* phi-AgIn2 in I4/mcm, (101) surface, 6.6 Å film: r2SCAN (remark: doubtful: it includes the strain energy of another functional's geometry) surface formation energy 0.56 J/m²
* rhombohedral Al2B3N5 in R3m, Vac_Al^× defect (site 1 of 2), cell size N_atoms = 40: rSCAN (remark: doubtful: the moment doesn't fit the electron count, so bands are partly filled on this k-mesh) total spin magnetic moment of the cell 1.989 μB, largest single-site spin moment (m_max) 0.547 μB
* tetragonal calcium copper oxide CaCu2O2 in I41/amd: PBE volume 13.6 Å³ per atom
* Co in Fm-3m, (001) surface, 5.2 Å film: PBEsol electronic density of states near the Fermi level (within about 0.2 eV) 1.520 states/eV per atom, DOS spin polarization near EF -79.14 %, largest single-site spin moment (m_max) 1.827 μB
* trigonal InGa2As2Bi in P3m1, Sn_Bi defect, 1 of 4 replaced: LDA (remark: doubtful: it includes the strain energy of another functional's geometry) substitution energy -0.28 eV
* (111)-oriented L12 PdFe3 surface, thickness t = 6.5 Å: MACE-MPA-0 (machine-learned potential) surface formation energy 1.69 J/m²
* monoclinic Zn2Mg4O5Cl in Cm, short dopant–dopant distance: MACE-MPA-0 (machine-learned potential) (remark: doubtful: the cells may differ in a second way, such as a distortion that only some of them made, so their differences needn't come from the stated change) pair association energy (negative favors association) -2.619 eV
* monoclinic niobium tungsten sulfide NbWS4 in Cm, isolated sheet, 3L: r2SCAN+rVV10 electronic density of states near the Fermi level (within about 0.2 eV) 0.436 states/eV per atom
* aluminium, (110) slab, t ≈ 7 Å, outermost Al atoms replaced with Fe: PW91 total magnetic moment per atom 0.43 Bohr magnetons per atom
* (010)-oriented monoclinic Ce-Cu-Zn compound Ce2Cu3Zn surface in Cm, thickness t = 4.4 Å: PBEsol WF 3.53 eV
* orthorhombic niobium molybdenum selenide NbMoSe4 in Pmma: LDA (remark: doubtful) electronic density of states near the Fermi level (within about 0.4 eV) 0.496 states/eV per atom
* Li2PtOsO6 in R-3, V substituting for Os, 1 in 4: PBE average distance from the impurity site to the 6 nearest atoms 1.888 Å, volume change per atom -1.378 %